vdW-DF3-opt1 run on Ti3AuAl2(1 1 0) surface (P4/mmm, no. 123), d_slab = 8.0 Å finished: work function = 4.29 eV